We ran ωB97M-V/SMD//B3LYP-D4 on the aqueous cleavage of the Sc-N bond of Sc(OH)2(H2O)-NHSc(OH)2(H2O) (a cluster model of ScN) by HF with H3O⁺ (3 further explicit waters, etchant at 1 mol/L, its parts already together, a path on which the metal first binds the new group) (remark: this method missed its lab check; the metal has fewer neighbors than in many solids, so may react far more easily than its film; the metal may hold too few waters; ωB97M-V's barriers on metals are below measured ones; forms with a further bridge, which can be much lower, were left out) and found that its Gibbs energy barrier at 25 °C (largest rise from the reactants or any minimum reached first) is 53.9 kJ/mol and its log10 of the Eyring rate per bond in s⁻¹ (25 °C, 1 mol/L of preassociated etchant) is 3.3.
We ran DFT-r2SCAN on rutile GeO2 (P42/mnm) with Nb on 2.08% of the Ge sites (7.5×10²⁰ cm⁻³) (periodic array of neutral dopants, at the undoped r2SCAN lattice, no spin-orbit coupling) (remark: not checked against measurements) and found that its mean energy of the lowest majority-spin Nb d level in the conduction band (above the valence band edge) is 3.84 eV, its bottom of the lowest majority-spin Nb d level in the conduction band (above the valence band edge) is 3.82 eV, its top of the lowest majority-spin Nb d level in the conduction band (above the valence band edge) is 3.85 eV, its filling of the lowest majority-spin Nb d level in the conduction band is 0.0 % and its share on Nb of the lowest majority-spin Nb d level in the conduction band is 64 %.